Formula	Symmetry	System	Functional	Remark	Theoretical bandgap energy [eV]	measured
LiNbO3	C2/m, monoclinic	-	HSE06@PBE	-	5.61	LiNbO3 (trigonal, R3c): band gap 4.0 eV
Sn2GeGa5	P3m1, trigonal	same cell size and shape as Sn2GeSi5	PBEsol	-	0.00	-
GaYO3	P3m1	-	PBEsol	-	1.36	-
ZnSiS3	R3c	+1% uniaxial strain along [0001]	HSE06@PBE	-	1.06	-
Al3SbAs2	P3m1, trigonal	-	GW (G₀W₀@PBE)	-	1.36	-
InTaS2Se2	Pm, monoclinic	(100) biaxial strain, ε = -0.5%	PBE0	-	1.16	-
ordered AlP0.5Sb0.5	R3m, rhombohedral	under 2 GPa	HSEsol	-	1.08	-
MgZnAl4Te8	F-43m	-	PBE	-	0.67	-
ZrCo6Ge6	P6/mmm	-0.8% biaxial strain in the (11-20) plane	LDA	-	0.00	-
ZrSi3O8	Fmm2, orthorhombic	-	GLLB-SC	-	8.93	-
In3AlAs3Sb	Pmm2	-	HSE06	-	0.80	-
Co4AgCu3	I4/mmm	+2.4% uniaxial strain along [001], other dimensions held	optB86b-vdW	-	0.00	-
ordered AlAs0.5Sb0.5	P3m1, trigonal	(0001) biaxial strain, ε = -2%	MS2	-	0.99	-
4H-Si	-	-	GW (G₀W₀@PBE)	-	1.08	Si (phase not stated): band gap 1.12 eV (indirect, intrinsic)
hexagonal RbMgF3	-	(0001) biaxial strain, ε = +2.4%	r2SCAN	-	7.67	-
In2GaAlSb4	Pmm2, orthorhombic	-	PBE	doubtful: the gap is so narrow that the bands may be crossed or inverted	0.10	-